First-principles data

orthorhombic AgGaS<sub>2</sub>, Ga antisite on the S site, crystallographic site 4a located at 0.1, 0.14, 0.61; r²SCAN with HSE06 band edges (remark: further charges may be stable); (3+/1+) charge transition level above the VBM 0.50 eV; (3+/1+) charge transition level below the CBM 1.88 eV; (1+/0) charge transition level above the VBM 1.31 eV; (1+/0) charge transition level below the CBM 1.07 eV; (0/1-) charge transition level above the VBM 1.94 eV; (0/1-) charge transition level below the CBM 0.44 eV
orthorhombic Mo1 Se4 W1(010) [Cmm2], 2 Se termination above WMo, from the bulk band edges; r²SCAN+rVV10; ionization energy 5.16 eV
trigonal Te6 Ti2 Zr1 [P-31m]; r²SCAN+rVV10; distance between the nearest titanium and tellurium atoms 2.79 Å; distance between the nearest zirconium and tellurium atoms 2.87 Å
triclinic C<sub>20</sub>H<sub>10</sub>F<sub>2</sub>N<sub>2</sub>O<sub>2</sub> [P-1], S incorporated on the F sublattice; hybrid DFT (HSE06); (0/1-) charge transition level above the VBM 2.13 eV; (0/1-) charge transition level below the CBM 1.62 eV
Si-I, In-Co pair (In<sub>Si</sub>–Co<sub>i</sub>); DFT (r2SCAN); pair binding energy (energy cost of separating the pair) for (In<sub>Si</sub>-Co<sub>i</sub>)<sup>0</sup> formed from In<sub>Si</sub><sup>1-</sup> + Co<sub>i</sub><sup>1+</sup> 0.50 eV
monoclinic Ag1 Al1 Ge2 O6 [C2/c], interstitial H; r²SCAN with HSE06 band edges; number of unpaired spins in charge state +1 0.00; number of unpaired spins in charge state 0 1; number of unpaired spins in charge state -1 0.00
hexagonal In1 Pt1 Tb1(10-10) [P-62m], Tb termination above Pt; DFT (r2SCAN); azimuthally averaged tensile surface stress 1.0 N/m
orthorhombic Cu3 P1 Se4(110) [Pmn2<sub>1</sub>], CuSe termination above CuSe and Cu, from the bulk band edges; hybrid DFT (HSE06); E<sub>vac</sub> − E<sub>CBM</sub> 4.07 eV
walstromite (BaCa<sub>2</sub>Si<sub>3</sub>O<sub>9</sub>), K incorporated on the Ba sublattice; r²SCAN with HSE06 band edges (remark: further charges may be stable); emission bandwidth at 300 K for electron capture by a center of charge 0 0.82 eV
tetragonal Al2 Ge1 N4 Zn1 [I-42m], excess electron self-trapped as a small polaron; DFT (r2SCAN) (remark: no self-trapped carrier was found); polaron self-trapping energy 0.00 eV
monoclinic B2 Ba2 Ca1 O6 [C2/m], missing O atom, Wyckoff 8j, x = 0.02, y = 0.28, z = 0.27; DD-RSH-CAM; (1-/2-) charge transition level above the VBM 7.60 eV; (1-/2-) charge transition level below the CBM 0.21 eV
Sr6Ge5N2 [Pmmn], (001) surface, ending in 2 Sr over Ge; DFT (r2SCAN); azimuthally averaged tensile surface stress 0.7 N/m